We ran DFT-HSE06 on interstitial O near the a-ZrO$_2$/a-Al$_2$O$_3$ interface (5.1 Å from interface 2 in a-Al$_2$O$_3$, bonded to 2 O for q = +2 and to 3 Al for q = -2) (remark: one site in one model; the defect moves or rebonds away from this site) and found that its net spin moment (charge state 0) is 0.00 μB, its length of the O atom's shortest bond, to Al (charge state 0) is 1.798 Å and its intrinsic atomic orbital (IAO) charge of the O atom (charge state 0) is -0.89 e.